Simulation summary

RPBE//rev-vdW-DF2 run on adsorbed I atom on Si-terminated tetragonal MoSi₂(112) in the presence of preadsorbed F (14.5 atoms nm⁻²), 1.24 nm² of surface per periodic cell (remark: the same calculation in rev-vdW-DF2 missed its lab check on clean surfaces; the surface itself rearranges; the layer rearranges into a higher form than its reference, and a lower one may exist; the layer has a lower arrangement that the search missed; may include a further rebuilding of the surface) finished: adsorption energy E_ads (negative = bound) = -0.99 eV, shift in adsorption energy vs. the clean surface (positive if weaker) = 1.33 eV
r2SCAN+rVV10 run on iPrOH adsorbed on bare β-Si3N4(0001), undissociated, 0.67 molecules/nm² (remark: not checked against measurements; the surface is metastable, as it has a lower form; at best metastable, as a reacted form is lower in r2SCAN+rVV10) finished: adsorption energy (negative if bound) = -0.82 eV
ωB97M-V//r2SCAN+rVV10 run on MoO₂Cl₂ on H-terminated GaN(0001) with 0.75 ML H relative to the top-layer Ga atoms, undissociated, 0.95 molecules/nm² (remark: not checked against measurements; the slab has an unscreened polarization field; at best metastable, as a reacted form is lower in r2SCAN+rVV10; a bond of the surface opens) finished: adsorption energy (negative if bound) = -1.61 eV
optB88-vdW//rev-vdW-DF2 run on CHCNH2 adsorbed on Al/Cu-terminated η2-CuAl(001) (axes b < c < a) (remark: the same calculation in rev-vdW-DF2 missed its lab check) finished: adsorption energy E_ads (negative = bound) = -2.73 eV, ΔEf (vs. CH₄(g), NH₃(g), H₂(g)) = 2.31 eV
r2SCAN+rVV10 run on CH₃ precursor or reactant on an unpassivated monoclinic ZrO₂(1̄11) surface, undissociated, 0.75 molecules/nm² (remark: not checked against measurements) finished: adsorption energy (negative if bound) = -0.48 eV
r2SCAN+rVV10//rev-vdW-DF2 run on Zn(C₂H₅)F on the (111) surface of platinum (remark: the same calculation in rev-vdW-DF2 missed its lab check) finished: adsorption energy E_ads (negative = bound) = -1.59 eV, formation energy w.r.t. Zn(s) + CH₄(g) + HF(g) + H₂(g) = 0.51 eV
rev-vdW-DF2//r2SCAN+rVV10 run on acetylacetone (enol) adsorbed on α-cristobalite SiO2(101) with 4.9 NH2 per nm², undissociated, 0.61 molecules/nm² (remark: not checked against measurements; the surface is metastable, as it has a lower form) finished: adsorption energy (negative if bound) = -0.58 eV
optB88-vdW//rev-vdW-DF2 run on HBr on Br-precovered Mo(321) (6.3 Br/nm²), 1.11 nm² of surface per periodic cell (remark: the same calculation in rev-vdW-DF2 missed its lab check on clean surfaces) finished: adsorption energy E_ads (negative = bound) = -0.25 eV
RPBE//rev-vdW-DF2 run on Al(CH3)3 adsorbed on Al-terminated RuAl(100) precovered with 14.9 F per nm², 1.07 nm² cell (remark: the same calculation in rev-vdW-DF2 missed its lab check on clean surfaces; the surface itself rearranges) finished: adsorption energy E_ads (negative = bound) = -0.02 eV
RPBE//rev-vdW-DF2 run on CO adsorbate on the Si-terminated (011) surface of IrSi (axis setting b < a < c) precovered with 2.5 Cl atoms per nm², 1.57 nm² of surface per periodic cell (remark: the same calculation in rev-vdW-DF2 missed its lab check on clean surfaces) finished: adsorption energy E_ads (negative = bound) = -1.03 eV, shift in adsorption energy vs. the clean surface (positive if weaker) = 0.05 eV
ωB97M-V//r2SCAN+rVV10 run on NH₂ adsorbate on bixbyite In₂O₃(111) bearing 3.4 bridging F per nm² from fluorination, undissociated, 0.56 molecules/nm² (remark: not checked against measurements) finished: adsorption energy (negative if bound) = -1.05 eV
optB88-vdW//rev-vdW-DF2 run on CH3CH(CH3)NH2 adsorbed on Al-terminated NiAl(100) (remark: the same calculation in rev-vdW-DF2 missed its lab check) finished: adsorption energy E_ads (negative = bound) = -1.56 eV, ΔEf (vs. CH₄(g), NH₃(g), H₂(g)) = 0.52 eV
optB88-vdW//rev-vdW-DF2 run on O₂ adsorbed on the MeCp-precovered Ir(211) surface (1.6 MeCp/nm²), 1.82 nm² of surface per periodic cell (remark: the same calculation in rev-vdW-DF2 missed its lab check on clean surfaces; an adsorbed state may be short-lived) finished: adsorption energy E_ads (negative = bound) = -2.70 eV
rev-vdW-DF2 run on SiFI3 adsorbed on Si-terminated ZrSi2(021) (axes c < a < b) (remark: this method missed its lab check; some starts fell apart, so it may be short-lived) finished: adsorption energy E_ads (negative = bound) = -0.83 eV, energy of formation from HF(g), SiH₄(g), HI(g) and H₂(g) = -3.99 eV
r2SCAN+rVV10 run on AsH₃ adsorbed on bare Ti-terminated TiN(111), undissociated, 1.08 molecules/nm² (remark: this method missed its lab check; the slab's magnetism is unchecked; the slab's magnetism is probably much exaggerated; at best metastable, as a reacted form is lower in r2SCAN+rVV10) finished: adsorption energy (negative if bound) = -1.02 eV
RPBE//rev-vdW-DF2 run on CH₃ on Rh(111) with 1.3 hfac nm⁻² preadsorbed, 1.57 nm² cell, hfac: hexafluoroacetylacetonate (remark: the same calculation in rev-vdW-DF2 missed its lab check on clean surfaces) finished: adsorption energy E_ads (negative = bound) = -1.51 eV